{"formula": "orthorhombic MoCoB (molybdenum cobalt boride)", "sg": "#62", "case": "(010) in-plane biaxial strain of +0.5%", "xc": "PBE", "DOS within ~0.4 eV of E_F [states/eV per atom]": 0.566, "energy difference ΔE with respect to the unstrained lattice [meV atom⁻¹]": 0.759, "⟨σ_∥⟩ (tension positive) [GPa]": 2.364}
{"formula": "orthorhombic ordered Sr₀.₂₅Ca₀.₇₅Si₂", "sg": "#21", "xc": "r²SCAN", "remark": "doubtful", "DOS within ~0.4 eV of E_F [states/eV per atom]": 0.256}
{"formula": "Hf2ZrNbS8", "sg": "P-3m1", "case": "-3% biaxial strain in the (0001) plane", "xc": "PBE+D3(BJ)", "DOS within ~0.4 eV of E_F [states/eV per atom]": 0.204, "energy difference ΔE with respect to the unstrained lattice [meV atom⁻¹]": 21.92, "⟨σ_∥⟩ (tension positive) [GPa]": -5.807}
{"formula": "monoclinic Ti₃NbO₈ (titanium niobium oxide)", "sg": "#10", "case": "(100) in-plane biaxial strain of -1.5%", "xc": "PBE", "remark": "doubtful", "DOS within ~0.4 eV of E_F [states/eV per atom]": 0.309}
{"formula": "hexagonal VNb₅N₆ (vanadium niobium nitride)", "sg": "#187", "case": "(112̄0) in-plane biaxial strain of +1%", "xc": "WC", "DOS within ~0.4 eV of E_F [states/eV per atom]": 0.276}
{"formula": "monoclinic NbW₃Se₆Te₂", "sg": "#6", "case": "uniaxial strain ε = +0.8% along [010]", "xc": "optB88-vdW", "remark": "doubtful", "DOS within ~0.4 eV of E_F [states/eV per atom]": 0.275}
{"formula": "trigonal Ga₅AlN₅P", "sg": "#156", "case": "under an applied pressure of 4 GPa", "xc": "PBEsol+D3(BJ)", "DOS within ~0.4 eV of E_F [states/eV per atom]": 0.052}
{"formula": "orthorhombic Ru₂TiAl₃ intermetallic", "sg": "#47", "case": "in the Ru₂CoAl₃ lattice", "xc": "LDA", "DOS within ~0.4 eV of E_F [states/eV per atom]": 0.571}
{"formula": "monoclinic TaNbV₂N₄ (tantalum niobium vanadium nitride)", "sg": "#6", "case": "uniaxially strained by +1.5% along [100], zero transverse strain", "xc": "PBE", "DOS within ~0.4 eV of E_F [states/eV per atom]": 0.172, "energy difference ΔE with respect to the unstrained lattice [meV atom⁻¹]": 4.162, "uniaxial stress (tension positive) [GPa]": 9.194}
{"formula": "rhombohedral CeC₃O₆H₃", "sg": "#160", "case": "+2% biaxial strain in (0001), no Poisson relaxation", "xc": "r²SCAN", "DOS within ~0.4 eV of E_F [states/eV per atom]": 0.220, "spin polarization around the Fermi energy [%]": 100, "maximum site-projected spin moment [μB]": 0.969}
{"formula": "RbFe2Bi2", "sg": "I4/mmm", "case": "spins ferromagnetic", "xc": "PW91", "DOS within ~0.4 eV of E_F [states/eV per atom]": 0.519, "spin polarization around the Fermi energy [%]": 0.04, "maximum site-projected spin moment [μB]": 2.255}
{"formula": "monoclinic ZnSeO₄ (zinc selenate)", "sg": "#13", "case": "in the ZnWO₄ lattice", "xc": "PBE", "remark": "doubtful", "DOS within ~0.4 eV of E_F [states/eV per atom]": 0.051}